Simulation summary

Within PBEsol on HSE06 geometries, Si on Al's site next to interstitial N in wurtzite AlN in P63mc (charge +1, spin 1/2, about Cs symmetry, nucleus: Al with 4 N at 1.87 to 1.89 Å, 4.21 Å from the atom with the most spin, mean of 2 alike) (remark: the sign means little, as η is near 1) is found to have a ²⁷Al quadrupolar coupling constant of 1.01 MHz.
Within r2SCAN on HSE06 geometries, Y on Al's site next to interstitial O in alpha-Al2O3 in R-3c (charge -1, spin 1/2, about C1 symmetry, nucleus: Al with 7 O at 1.85 to 2.13 Å, 2.0 Å from the atom with the most spin) (remark: this charge is never the stable one) is found to have a ²⁷Al quadrupolar coupling constant of 2.83 MHz and a Voronoi spin population of the atom of -0.006 electrons.